DFT results

DFT-r2SCAN gives an In atom (bonded to 6 O; 3.94 Å from the defect) at an O vacancy with one H 4.2 Å away (charge -1; as H on metal; the missing O was bonded to 2 In and 2 Ga; the metals nearest to the vacant site are In at 1.6 Å, Zn at 1.8 Å, Ga at 1.9 Å, Ga at 3.1 Å and Ga at 3.6 Å) in amorphous In-Ga-Zn oxide (In:Ga:Zn = 2:3:1) (remark: such values missed their lab check, which had only other elements; a learned potential made the glass; it may ionize in a larger cell; metals trap two of the electrons, and in HSE06 such forms are almost never as stable as charge +1) a ¹¹⁵In nuclear quadrupole coupling constant (C_Q) of 215 MHz and an electric field gradient asymmetry parameter of 0.83.
HSE06 on r2SCAN geometries predicts that an In atom (bonded to 6 O; 3.61 Å from the defect) at interstitial H (charge -1; as H on metal; nearest metals Ga at 1.6 Å, In at 2.1 Å, Ga at 3.0 Å, Ga at 3.1 Å and Ga at 3.4 Å) in amorphous In-Ga mixed oxide with a molar In-to-Ga ratio of 2:1 (remark: such values missed their lab check, which had only other elements; a learned potential made the glass; usually not the lowest form at this charge) has a ¹¹⁵In nuclear quadrupole coupling constant (C_Q) of -187 MHz.
r2SCAN with semicore states gives an In atom (bonded to 4 O at 2.03 to 2.13 Å) in amorphous In-Zn oxide (In:Zn = 1:1) (defect-free, quenched sample 6) (remark: such values missed their lab check, which had only other elements; a learned potential made the glass) a ¹¹⁵In nuclear quadrupole coupling constant (C_Q) of -357 MHz.
LAK on r2SCAN geometries gives an In atom (bonded to 5 O at 2.05 to 2.34 Å) in amorphous In-Zn mixed oxide with a molar In-to-Zn ratio of 5:1 (no defects, quench #4) (remark: such values missed their lab check, which had only other elements; a learned potential made the glass) a ¹¹⁵In nuclear quadrupole coupling constant (C_Q) of -349 MHz.
HSE06 on r2SCAN geometries predicts that an In atom (bonded to 5 O; 3.21 Å from the defect) at an O vacancy holding two H (charge +2; as one H on metal and a hydroxyl; the missing O was bonded to 3 In and 1 Zn; nearest metals In at 2.1 Å, In at 2.1 Å, In at 2.6 Å, Zn at 2.9 Å and In at 3.2 Å) in amorphous In-Zn mixed oxide with a molar In-to-Zn ratio of 2:1 (remark: such values missed their lab check, which had only other elements; a learned potential made the glass) has a ¹¹⁵In nuclear quadrupole coupling constant (C_Q) of 237 MHz.
LAK on r2SCAN geometries gives an In atom (bonded to 6 O at 2.10 to 2.24 Å) in In₂O₃ in the amorphous phase (no defects, quench #7) (remark: such values missed their lab check, which had only other elements; a learned potential made the glass) a ¹¹⁵In nuclear quadrupole coupling constant (C_Q) of -132 MHz.
HSE06 on r2SCAN geometries predicts that an In atom (bonded to 5 O; 2.74 Å from the defect) at an O vacancy holding one H (charge +1; as H on metal; the missing O was bonded to 3 In and 1 Ga; nearest metals In at 2.0 Å, In at 2.4 Å, Ga at 2.5 Å, In at 2.6 Å and In at 2.8 Å) in amorphous In-Ga mixed oxide with a molar In-to-Ga ratio of 3:1 (remark: such values missed their lab check, which had only other elements; a learned potential made the glass; includes a lasting rearrangement of the glass; the sign means little, as η is near 1) has a ¹¹⁵In nuclear quadrupole coupling constant (C_Q) of 158 MHz.
DFT-r2SCAN predicts that an In atom (bonded to 6 O; 3.92 Å from the defect) at an O vacancy (charge +2; the missing O was bonded to 2 Ga and 1 Zn; nearest metals Zn at 2.1 Å, Ga at 2.4 Å, Zn at 2.9 Å, Ga at 2.9 Å and In at 3.1 Å) in InGaZnO₄ in the amorphous phase (remark: such values missed their lab check, which had only other elements; a learned potential made the glass) has a ¹¹⁵In nuclear quadrupole coupling constant (C_Q) of 171 MHz and an electric field gradient asymmetry parameter of 0.79.